DFT-r2SCAN run on BaSrCa2Sb2O (space group No. 107) finished: ΔEf = -1.90 eV/atom
DFT-r2SCAN run on NiFe, (110) film, film thickness ~10 Å, {110}-oriented with respect to the parent cubic axes finished: density of states N(E) averaged over approximately EF ± 0.2 eV = 0.760 states/eV per atom, spin polarization near EF = -67.51 %, maximum local spin moment = 3.274 μB
DFT-HSE06 run on Al4Co4Ni4CuAg3 (space group No. 71) (remark: doubtful: it relaxed to a cell whose proportions differ from the given one's by over 8%) finished: magnetic moment = 0.45 Bohr magnetons per atom
rMS-RPBEl run on Na2HgBr4 (space group No. 65), neutral mercury antisite on the sodium site, supercell size: 28 atoms, reference: pure elements (remark: doubtful: it includes the strain energy of another functional's geometry) finished: energy of formation = 3.73 eV
MACE-MPA-0 (machine-learned potential) run on CuAlSnSe4 (space group No. 74), neutral copper self-interstitial, supercell size: 28 atoms, reference: pure elements finished: energy of formation = 0.42 eV
DFT-PBEsol run on Pt2Ni(001) surface (space group No. 139), 5.5 Å slab (remark: doubtful) finished: MCA energy (positive for easy-axis anisotropy) = -0.888 meV atom⁻¹, E_MCA/A of the film (> 0 for easy axis) = -5.775 mJ/m²
DFT-r2SCAN run on Mo3GeSi5(110) surface (space group No. 44), 12.2 Å slab finished: density of states N(E) averaged over approximately EF ± 0.2 eV = 0.269 states/eV per atom
DFT-r2SCAN run on La2Ir2Cu(100) surface (space group No. 71), 4.3 Å slab (remark: doubtful) finished: density of states N(E) averaged over approximately EF ± 0.2 eV = 0.632 states/eV per atom